{"formula": "CaPbTi2O6", "sg": "P4mm", "xc": "MACE-MPA-0 (machine-learned potential)", "E_f [eV atom⁻¹]": -2.86}
{"formula": "K6ZnS4", "sg": "P63mc", "xc": "r2SCAN+D3(BJ)", "remark": "doubtful: it includes the strain energy of another functional's geometry", "E_f [eV atom⁻¹]": -1.36}
{"formula": "C3 Hf4 Si1", "sg": "P6_3/mmc", "xc": "revPBE", "remark": "doubtful: it includes the strain energy of another functional's geometry", "E_f [eV atom⁻¹]": -0.93}
{"formula": "LuBiGa2O6", "sg": "P-3m1", "xc": "SevenNet-l3i5 (machine-learned potential)", "E_f [eV atom⁻¹]": -2.11}